Computed values

r²SCAN run on K3NpO4(OH)2·2H2O (P21/c), (010) surface, ending in H over KO finished: surface relaxation Δz of the outer H atoms (relative to the slab center, outward positive) = 0.08 Å
r²SCAN run on Y6Pt13Al4 (Im-3m), (110) surface, ending in half a plane of Al over Pt finished: surface relaxation Δz of the outer Al atoms (relative to the slab center, outward positive) = -0.20 Å
r²SCAN+rVV10 run on BaAu₂SbAs(010) surface (P2₁/m), BaAu₂SbAs-terminated, with BaAu₂SbAs beneath finished: surface relaxation Δz of the outer Ba atoms (relative to the slab center, outward positive) = -0.07 Å, surface relaxation Δz of the outer Au atoms (relative to the slab center, outward positive) = -0.13 Å, surface relaxation Δz of the outer Sb atoms (relative to the slab center, outward positive) = 0.20 Å, surface relaxation Δz of the outer As atoms (relative to the slab center, outward positive) = 0.09 Å
r²SCAN+rVV10 run on Mg₃Hg₂Se₅(1110) surface (I-4m2), Mg₃Hg₂Se₅-terminated, with Mg₃Hg₂Se₅ beneath finished: surface relaxation Δz of the outer Mg atoms (relative to the slab center, outward positive) = -0.47 Å, surface relaxation Δz of the outer Hg atoms (relative to the slab center, outward positive) = -0.52 Å
r²SCAN run on Y₃SbO₇(011) surface (Cmcm), O-terminated, with 2 O beneath finished: surface relaxation Δz of the outer O atoms (relative to the slab center, outward positive) = -0.03 Å
r²SCAN run on Ag6CoF12 (R-3), (11-20) surface, ending in Ag over F finished: surface relaxation Δz of the outer Ag atoms (relative to the slab center, outward positive) = -0.95 Å
r²SCAN run on TiCuSn(10-10) surface (P6₃mc), CuSn-terminated, with 2 Ti beneath finished: surface relaxation Δz of the outer Cu atoms (relative to the slab center, outward positive) = 0.13 Å, surface relaxation Δz of the outer Sn atoms (relative to the slab center, outward positive) = 0.08 Å
r²SCAN+U run on SrCo2(PO4)2 (P-1), (010) surface, ending in O over Co finished: surface relaxation Δz of the outer O atoms (relative to the slab center, outward positive) = -0.10 Å
r²SCAN run on Heusler Co₂VSn(100) surface, terminated by a half layer of Co, with VSn beneath finished: surface relaxation Δz of the outer Co atoms (relative to the slab center, outward positive) = -0.36 Å
r²SCAN run on SnB₅O₇F₃(010) surface (Cmc2₁), terminated by 2 F, with F beneath finished: surface relaxation Δz of the outer F atoms (relative to the slab center, outward positive) = -0.21 Å
r²SCAN run on Na₂ThF₆(10-10) surface (P321), F-terminated, with Na beneath finished: surface relaxation Δz of the outer F atoms (relative to the slab center, outward positive) = -0.16 Å
r²SCAN run on VFeSb(110) surface (F-43m), VFeSb-terminated, with VFeSb beneath finished: surface relaxation Δz of the outer V atoms (relative to the slab center, outward positive) = -0.07 Å, surface relaxation Δz of the outer Fe atoms (relative to the slab center, outward positive) = -0.01 Å, surface relaxation Δz of the outer Sb atoms (relative to the slab center, outward positive) = 0.26 Å
r²SCAN run on Rb2BeF4 (Pnma), (100) surface, ending in Rb over F finished: surface relaxation Δz of the outer Rb atoms (relative to the slab center, outward positive) = -0.04 Å
r²SCAN run on AuSn₂(001) surface (Pbca), Sn-terminated, with Au beneath finished: surface relaxation Δz of the outer Sn atoms (relative to the slab center, outward positive) = -0.13 Å
r²SCAN+U run on KNiPO4·H2O (Pmn21), (110) surface, ending in H over O and O finished: surface relaxation Δz of the outer H atoms (relative to the slab center, outward positive) = -0.27 Å
r²SCAN run on ZnVSF₅(001) surface (P-1), terminated by a half layer of S, with a half layer of S and Zn beneath finished: surface relaxation Δz of the outer S atoms (relative to the slab center, outward positive) = 0.09 Å
r²SCAN run on NaTmS₂(10-14) surface (R-3m), S-terminated, with NaTm beneath finished: surface relaxation Δz of the outer S atoms (relative to the slab center, outward positive) = 0.04 Å
r²SCAN run on CaScIrO₆(10-12) surface (P-31c), O-terminated, with O, O and O beneath finished: surface relaxation Δz of the outer O atoms (relative to the slab center, outward positive) = -0.03 Å
r²SCAN run on Eu2Cu(SO4)2(TeO3)2 (P-1), (001) surface, ending in Eu over O finished: surface relaxation Δz of the outer Eu atoms (relative to the slab center, outward positive) = -0.54 Å
r²SCAN run on BaNbRhAs2 (I-4m2), (001) surface, ending in half a plane of Ba over As finished: surface relaxation Δz of the outer Ba atoms (relative to the slab center, outward positive) = -0.41 Å
r²SCAN run on CaMg₂Ag(010) surface (Cmcm), Ca-terminated, with 2 Mg beneath finished: surface relaxation Δz of the outer Ca atoms (relative to the slab center, outward positive) = -0.11 Å
r²SCAN run on La₆Co₁₃Sn(001) surface (I4/mcm), terminated by a half layer of Sn, with 2 La beneath finished: surface relaxation Δz of the outer Sn atoms (relative to the slab center, outward positive) = -0.29 Å
r²SCAN+rVV10 run on Sr5Al2As6 (Pbam), (110) surface, ending in Al over As finished: surface relaxation Δz of the outer Al atoms (relative to the slab center, outward positive) = -0.48 Å
r²SCAN run on SrCu₂O₂(100) surface (I4₁/amd), terminated by a half layer of Cu, with SrCuO₂ beneath finished: surface relaxation Δz of the outer Cu atoms (relative to the slab center, outward positive) = -0.80 Å